Computed values

According to PBEsol, an isolated Sb adatom at a close-packed step edge of Pt(100) (remark: the same calculation in r2SCAN+rVV10 missed its lab check on barriers) has a terrace migration energy for hopping, upper terrace of 1.204 eV, a barrier to adatom hopping along the ascending step edge, on the lower terrace side of 0.640 eV, a hopping barrier for interlayer transport down the step, measured from the upper-edge site of 1.288 eV, an Ehrlich-Schwoebel (ES) barrier, hopping mechanism, as descent saddle minus terrace saddle of 0.176 eV, an interlayer diffusion barrier by the exchange (push-out) mechanism, from the upper step edge of 1.446 eV and an excess energy of the exchange-descent transition state over the terrace-diffusion transition state of 0.333 eV.